Calculated properties

Formula  System  Functional  Remark  out-of-plane IR intensity per cell [km/mol]
(101) surface of α-cristobalite SiO2 with 4.9 Q³ silanols/nm²  band of the antisymmetric Hf-N stretch of N bonded to two C and Hf (mixed with the rock of CH3 bonded to N; symmetric N-C stretch of CH3 bonded to N; one mode per cell) at the reacting site after the step La-O-H* + Hf(NMe2)4 → La-O-Hf(NMe2)3* + HNMe2 (earlier: LaCp3 binds at O-H and loses Cp as CpH, then H2O replaces the grafted group's Cp with OH, releasing CpH (twice)), 1.6 nm² cell  r²SCAN+rVV10  not checked against measurements; other bonds also changed, which the equation doesn't show; the product may have lower forms  0.6